## amorphous InGaZnO4 (cooled at 3 K/ps), In atom (bonded to 6 O; 3.95 Å from the defect) at an O vacancy holding one H (charge -1; as H on metal; the missing O was bonded to 1 In, 1 Ga and 1 Zn; nearest metals Ga at 1.6 Å, In at 1.9 Å, Zn at 1.9 Å, Ga at 3.2 Å and In at 3.5 Å)
HSE06 on r2SCAN geometries results
remark: such values missed their lab check, which had only other elements; a learned potential made the glass; metals trap two of the electrons, and in HSE06 such forms are almost never as stable as charge +1; includes a lasting rearrangement of the glass; the sign means little, as η is near 1
¹¹⁵In NQCC (C_Q): 116 MHz